Within r2SCAN, an O atom (bonded to 2 In and 1 Zn; 2.85 Å from the defect) at an O vacancy with one H 2.2 Å away (charge -1; as H on metal; the missing O was bonded to 2 In and 1 Zn; the metals nearest to the vacant site are Zn at 1.7 Å, In at 2.0 Å, In at 2.4 Å, Zn at 2.9 Å and Ga at 3.5 Å) in amorphous In-Ga-Zn oxide (In:Ga:Zn = 2:1:2) (remark: not checked against measurements; a learned potential made the glass; metals trap two of the electrons, and in HSE06 such forms are almost never as stable as charge +1; without the cell's charged background, about 0.2 eV higher per unit of positive charge; with the core hole its sign may differ) is found to have an initial-state contribution to the O 1s binding energy shift from the average over O atoms in the defect-free film of -0.22 eV and an O 1s binding energy shift in the initial-state approximation, relative to the same atom without the defect of 0.49 eV.
Within r2SCAN, an O atom (bonded to 2 In and 2 Zn; 2.80 Å from the defect) at an O vacancy holding one H (charge +1; as H on metal; the missing O was bonded to 2 In and 2 Zn; nearest metals Zn at 1.8 Å, Zn at 2.0 Å, In at 2.1 Å, In at 3.0 Å and In at 3.7 Å) in a-In-Zn-O (cation ratio In:Zn = 2:1) (remark: not checked against measurements; a learned potential made the glass; includes a lasting rearrangement of the glass; without the cell's charged background, about 0.2 eV higher per unit of positive charge; with the core hole its sign may differ) is found to have an initial-state contribution to the O 1s binding energy shift from the average over O atoms in the defect-free film of 0.01 eV and an O 1s binding energy shift in the initial-state approximation, relative to the same atom without the defect of 0.02 eV.
An O atom (bonded to 2 In and 1 Ga; to 2 In and 2 Ga without the defect; 2.98 Å from the defect) at an O vacancy holding one H (charge +1; as H on metal; the missing O was bonded to 1 In, 1 Ga and 2 Zn; nearest metals Ga at 1.9 Å, Zn at 2.3 Å, In at 2.5 Å, Zn at 2.6 Å and Ga at 3.2 Å) in amorphous mixed oxide of indium, gallium and zinc in the atomic proportions 3:2:1 was studied in r2SCAN (remark: not checked against measurements; a learned potential made the glass; includes a lasting rearrangement of the glass; without the cell's charged background, about 0.2 eV higher per unit of positive charge; with the core hole its sign may differ), where its initial-state contribution to the O 1s binding energy shift from the average over O atoms in the defect-free film equals -0.05 eV and its O 1s binding energy shift in the initial-state approximation, relative to the same atom without the defect equals -0.79 eV.
Within r2SCAN, an O atom (bonded to 4 In; 3.45 Å from the defect) at an O vacancy holding one H (charge -1; as H on metal; the missing O was bonded to 4 In; nearest metals In at 2.0 Å, In at 2.3 Å, In at 2.3 Å, In at 2.3 Å and In at 3.6 Å) in a-In-Ga-O (cation ratio In:Ga = 3:1) (remark: not checked against measurements; a learned potential made the glass; it may ionize in a larger cell; metals trap two of the electrons, and in HSE06 such forms are almost never as stable as charge +1; without the cell's charged background, about 0.2 eV higher per unit of positive charge; with the core hole its sign may differ) is found to have an initial-state contribution to the O 1s binding energy shift from the average over O atoms in the defect-free film of 0.22 eV and an O 1s binding energy shift in the initial-state approximation, relative to the same atom without the defect of -0.23 eV.
Within r2SCAN, an O atom (bonded to 2 In, 1 Ga and 1 Zn; 3.22 Å from the defect) at an O vacancy holding two H (charge +2; as one H on metal and a hydroxyl; the missing O was bonded to 3 In and 1 Zn; nearest metals In at 2.1 Å, In at 2.2 Å, Zn at 2.7 Å, In at 2.7 Å and Zn at 2.9 Å) in amorphous mixed oxide of indium, gallium and zinc in the atomic proportions 3:1:1 (remark: not checked against measurements; a learned potential made the glass; without the cell's charged background, about 0.2 eV higher per unit of positive charge; with the core hole its sign may differ) is found to have an initial-state contribution to the O 1s binding energy shift from the average over O atoms in the defect-free film of 0.18 eV and an O 1s binding energy shift in the initial-state approximation, relative to the same atom without the defect of -0.04 eV.
Within r2SCAN, an O atom (bonded to 1 In and 3 Ga; to 3 Ga without the defect; 3.43 Å from the defect) at interstitial H (charge +1; as a hydroxyl; nearest metals Zn at 2.5 Å, Ga at 2.6 Å, In at 2.6 Å, Ga at 2.8 Å and Ga at 2.8 Å) in amorphous mixed oxide of indium, gallium and zinc in the atomic proportions 1:4:1 (remark: not checked against measurements; a learned potential made the glass; includes a lasting rearrangement of the glass; without the cell's charged background, about 0.2 eV higher per unit of positive charge; with the core hole its sign may differ) is found to have an initial-state contribution to the O 1s binding energy shift from the average over O atoms in the defect-free film of 0.60 eV and an O 1s binding energy shift in the initial-state approximation, relative to the same atom without the defect of 0.43 eV.
An O atom (bonded to 3 In and 1 Zn; to 4 In and 1 Zn without the defect; 3.37 Å from the defect) at an O vacancy (charge +2; the missing O was bonded to 3 In and 1 Zn; nearest metals In at 2.0 Å, Zn at 2.2 Å, In at 2.4 Å, In at 2.5 Å and In at 3.5 Å) in a-In-Zn-O (cation ratio In:Zn = 1:1) was studied in r2SCAN (remark: not checked against measurements; a learned potential made the glass; without the cell's charged background, about 0.2 eV higher per unit of positive charge; with the core hole its sign may differ), where its initial-state contribution to the O 1s binding energy shift from the average over O atoms in the defect-free film equals -0.08 eV and its O 1s binding energy shift in the initial-state approximation, relative to the same atom without the defect equals -0.40 eV.
An O atom (bonded to 1 In and 2 Ga; 2.21 Å from the defect) (the lower in shift of 2 such) at an O vacancy (charge +2; the missing O was bonded to 3 Ga; nearest metals Ga at 1.8 Å, Ga at 1.9 Å, Ga at 3.3 Å, Ga at 3.5 Å and Ga at 3.6 Å) in amorphous In-Ga oxide (In:Ga = 1:5) was studied in r2SCAN (remark: not checked against measurements; a learned potential made the glass; includes a lasting rearrangement of the glass; without the cell's charged background, about 0.2 eV higher per unit of positive charge; with the core hole its sign may differ), where its initial-state contribution to the O 1s binding energy shift from the average over O atoms in the defect-free film equals -0.16 eV and its O 1s binding energy shift in the initial-state approximation, relative to the same atom without the defect equals -0.15 eV.